Computed values

r²SCAN run on LaAlSiO [P6_3mc, no. 186], under an applied pressure of 5 GPa finished: hole mass (harmonic mean over directions) = 0.709 m_e
PBEsol run on CaZnO2 [Pmmn, no. 59], under biaxial strain of -2.4% in the (001) plane (remark: doubtful) finished: hole mass (harmonic mean over directions) = 0.863 m_e